First-principles data

| Compound | Space group | System | Theory | Remark | Result |
|---|---|---|---|---|---|
| 3C-carborundum | - | chlorine dopant on a carbon site (ClC), spin magnetic moments of 0 and 1 μB in charge states +3 and +2, respectively | DD-r²SCAN | such barriers missed their lab check, and real ones can be far lower | classical barrier to electron trapping by the defect in charge state +3, from configuration-coordinate curves 1.37 eV; Marcus-theory energy barrier to electron capture, initial charge +3 1.20 eV |
| baddeleyite (zirconium(IV) oxide) | - | carbon dopant on an oxygen site (CO), 4-fold Zr-coordinated O site, mean distance 2.21 Å, total magnetic moment 1 μB for q = +1 and 0 μB for q = 0, metastable configuration for q = +1 | HSE | one charge is never the lowest (negative U); such barriers missed their lab check, and real ones can be far lower | classical barrier to electron trapping by the defect in charge state +1, from configuration-coordinate curves 0.43 eV; Marcus-theory energy barrier to electron capture, initial charge +1 0.32 eV |
| zincblende zinc telluride | - | zinc vacancy (VZn), spin magnetic moments of 0 and 1 μB in charge states 0 and -1, respectively | DD-r²SCAN | the spin is unsure; one vibration describes it poorly; such barriers missed their lab check, and real ones can be far lower | classical barrier to electron trapping by the defect in charge state 0, from configuration-coordinate curves 0.20 eV |
| monoclinic HfO2 | P21/c | Nb on Hf's site next to interstitial H, net spin 0 μB at charge +2 and 1 μB at charge +1, in a metastable form at charge +1 | HISS | the pair isn't bound at some charges; such barriers missed their lab check, and real ones can be far lower | classical barrier to electron trapping by the defect in charge state +2, from configuration-coordinate curves 0.67 eV; Marcus-theory energy barrier to electron capture, initial charge +2 0.67 eV |
| diamond cubic elemental silicon | - | nitrogen substitutional complexed with a carbon substitutional (NSi–CSi), spin magnetic moments of 1 and 0 μB in charge states 0 and -1, respectively | r²SCAN | such barriers missed their lab check, and real ones can be far lower | classical barrier to electron trapping by the defect in charge state 0, from configuration-coordinate curves 0.40 eV; Marcus-theory energy barrier to electron capture, initial charge 0 0.32 eV; Marcus-theory energy barrier to hole capture, initial charge -1 0.24 eV |
| β-Ga2O3 | C2/m | Ca on Ga's site next to interstitial H, on the Ga site with 6 O neighbours at a mean 2.00 Å, net spin 1 μB at charge +1 and 0 μB at charge 0 | r²SCAN | one charge would lose its carrier to a band; the host also self-traps holes; from an extrapolated curve; such barriers missed their lab check, and real ones can be far lower | hole capture barrier Eb (classical, CCD, initial charge state q = 0) 0.14 eV; Marcus-theory energy barrier to hole capture, initial charge 0 0.14 eV |
| cubic aluminium arsenide | - | aluminum vacancy (VAl), net magnetization 2 μB (q = +1), 3 μB (q = 0), metastable geometry for q = +1 | HISS | the same atoms are lower as another defect; may be a broken-symmetry spin state; the spin is unsure; such barriers missed their lab check, and real ones can be far lower | hole capture barrier Eb (classical, CCD, initial charge state q = 0) 0.00 eV; Marcus-theory energy barrier to hole capture, initial charge 0 0.00 eV |
| HfZrO4 | Pc | La on Zr's site, net spin 2 μB at charge +1 and 1 μB at charge 0 | HISS | the same atoms are lower as another defect; the host also self-traps holes; such barriers missed their lab check, and real ones can be far lower | hole capture barrier Eb (classical, CCD, initial charge state q = 0) 0.02 eV; Marcus-theory energy barrier to hole capture, initial charge 0 0.03 eV |
| hexagonal lanthanum sesquioxide | No. 164 | germanium dopant on a lanthanum site (GeLa), net magnetization 1 μB (q = 0), 0 μB (q = -1), metastable geometry for q = -1 | r²SCAN | one charge is never the lowest (negative U); the host also self-traps holes; such barriers missed their lab check, and real ones can be far lower | hole capture barrier Eb (classical, CCD, initial charge state q = -1) 0.15 eV; Marcus-theory energy barrier to hole capture, initial charge -1 0.06 eV |
| cubic cadmium(II) telluride | - | tellurium self-interstitial (Te_i), spin magnetic moments of 0 and 1 μB in charge states +2 and +1, respectively | DD-r²SCAN | the same atoms are lower as another defect; one vibration describes it poorly; the carrier changes its orbital on the way; such barriers missed their lab check, and real ones can be far lower | hole capture barrier Eb (classical, CCD, initial charge state q = +1) 0.32 eV |
| bixbyite diindium trioxide | - | mercury dopant on an indium site (HgIn), 6-fold O-coordinated In site, mean distance 2.19 Å, total magnetic moment 1 μB for q = 0 and 0 μB for q = -1 | HSE | such barriers missed their lab check, and real ones can be far lower | classical barrier to electron trapping by the defect in charge state 0, from configuration-coordinate curves 0.01 eV; Marcus-theory energy barrier to electron capture, initial charge 0 0.02 eV |
| alpha-germanium | - | nitrogen substitutional complexed with a carbon substitutional (NGe–CGe), net magnetization 0 μB (q = -1), 1 μB (q = -2), metastable geometry for q = -1 | HSE | it has rearranged away from the named sites; one charge is never the lowest (negative U); depends on the cell's size; such barriers missed their lab check, and real ones can be far lower | classical barrier to electron trapping by the defect in charge state -1, from configuration-coordinate curves 0.16 eV; Marcus-theory energy barrier to electron capture, initial charge -1 0.22 eV; Marcus-theory energy barrier to hole capture, initial charge -2 0.30 eV |
| zincblende zinc monoselenide | - | hydrogen interstitial (H_i), spin magnetic moments of 1 and 0 μB in charge states 0 and -1, respectively | DD-r²SCAN | one charge is never the lowest (negative U); one vibration describes it poorly; such barriers missed their lab check, and real ones can be far lower | classical barrier to electron trapping by the defect in charge state 0, from configuration-coordinate curves 0.10 eV; Marcus-theory energy barrier to electron capture, initial charge 0 0.05 eV; Marcus-theory energy barrier to hole capture, initial charge -1 0.04 eV |
| cubic indium monophosphide | No. 216 | palladium dopant on an indium site (PdIn), spin magnetic moments of 3 and 2 μB in charge states 0 and -1, respectively | HISS | the spin is unsure; from an extrapolated curve; such barriers missed their lab check, and real ones can be far lower | classical barrier to electron trapping by the defect in charge state 0, from configuration-coordinate curves 0.72 eV |
| alpha-aluminum(III) oxide | No. 167 | carbon dopant on an oxygen site (CO), net magnetization 0 μB (q = +6), 1 μB (q = +5), metastable geometry for q = +6 | r²SCAN | it has rearranged away from the named sites; one charge is never the lowest (negative U); the same atoms are lower as another defect; an unsure charge correction; the carrier changes its orbital on the way; such barriers missed their lab check, and real ones can be far lower | hole capture barrier Eb (classical, CCD, initial charge state q = +5) 0.60 eV; Marcus-theory energy barrier to hole capture, initial charge +5 0.52 eV |
| Cu2O | Pn-3m | Cl on O's site, net spin 0 μB at charge +1 and 1 μB at charge 0 | r²SCAN | it has rearranged away from the named sites; one charge is never the lowest (negative U); one vibration describes it poorly; one charge would lose its carrier to a band; from an extrapolated curve; such barriers missed their lab check, and real ones can be far lower | classical barrier to electron trapping by the defect in charge state +1, from configuration-coordinate curves 0.79 eV |
| 2H-aluminium nitride | - | hydrogen interstitial complexed with a zinc dopant on an aluminum site (H_i–Zn_Al), spin magnetic moments of 1 and 0 μB in charge states -1 and -2, respectively | HSE | one charge is never the lowest (negative U); the pair isn't bound at some charges; from an extrapolated curve; such barriers missed their lab check, and real ones can be far lower | hole capture barrier Eb (classical, CCD, initial charge state q = -2) 0.98 eV |
| zincblende zinc monosulfide | No. 216 | nitrogen dopant on a sulfur site (NS), spin magnetic moments of 0 and 1 μB in charge states +1 and 0, respectively | DD-r²SCAN | it has rearranged away from the named sites; one vibration describes it poorly; the carrier moves to other atoms on the way, and a lower barrier may exist; such barriers missed their lab check, and real ones can be far lower | classical barrier to electron trapping by the defect in charge state +1, from configuration-coordinate curves 0.15 eV |
| C-type yttrium sesquioxide | - | hydrogen interstitial (H_i), net magnetization 1 μB (q = 0), 0 μB (q = -1), metastable geometry for q = 0 | DD-r²SCAN | one charge is never the lowest (negative U); the host also self-traps holes; from an extrapolated curve; such barriers missed their lab check, and real ones can be far lower | hole capture barrier Eb (classical, CCD, initial charge state q = -1) 0.32 eV |
| α-quartz SiO2 | P3221 | Ge on Si's site next to a vacancy of O, net spin 1 μB at charge +1 and 0 μB at charge 0, in a metastable form at charge 0 | HSE | one charge is never the lowest (negative U); such barriers missed their lab check, and real ones can be far lower | classical barrier to electron trapping by the defect in charge state +1, from configuration-coordinate curves 1.28 eV; Marcus-theory energy barrier to electron capture, initial charge +1 1.38 eV; hole capture barrier Eb (classical, CCD, initial charge state q = 0) 0.96 eV; Marcus-theory energy barrier to hole capture, initial charge 0 0.64 eV |
| rutile titanium(IV) oxide | - | cobalt dopant on a titanium site (CoTi), spin magnetic moments of 4 and 3 μB in charge states -1 and -2, respectively | DD-r²SCAN | the spin is unsure; depends on the cell's size; the host also self-traps holes; such barriers missed their lab check, and real ones can be far lower | hole capture barrier Eb (classical, CCD, initial charge state q = -2) 0.13 eV; Marcus-theory energy barrier to hole capture, initial charge -2 0.14 eV |
| wurtzite gallium mononitride | - | cadmium dopant on a gallium site complexed with a calcium dopant on a gallium site (CdGa–CaGa), spin magnetic moments of 0 and 1 μB in charge states 0 and -1, respectively | r²SCAN | the spin is unsure; may be a broken-symmetry spin state; depends on the cell's size; such barriers missed their lab check, and real ones can be far lower | hole capture barrier Eb (classical, CCD, initial charge state q = -1) 0.00 eV; Marcus-theory energy barrier to hole capture, initial charge -1 0.00 eV |
| tetragonal SrTiO3 | I4/mcm | Cr on Ti's site, net spin 0 μB at charge +2 and 1 μB at charge +1 | HISS | the same atoms are lower as another defect; depends on the cell's size; may include a distortion of the host itself; such barriers missed their lab check, and real ones can be far lower | classical barrier to electron trapping by the defect in charge state +2, from configuration-coordinate curves 1.48 eV; Marcus-theory energy barrier to electron capture, initial charge +2 1.41 eV; hole capture barrier Eb (classical, CCD, initial charge state q = +1) 0.08 eV; Marcus-theory energy barrier to hole capture, initial charge +1 0.08 eV |
| α-beryllium monoxide | - | beryllium vacancy (VBe), spin magnetic moments of 2 and 1 μB in charge states 0 and -1, respectively | r²SCAN | the carrier changes its orbital on the way; from an extrapolated curve; such barriers missed their lab check, and real ones can be far lower | hole capture barrier Eb (classical, CCD, initial charge state q = -1) 0.12 eV |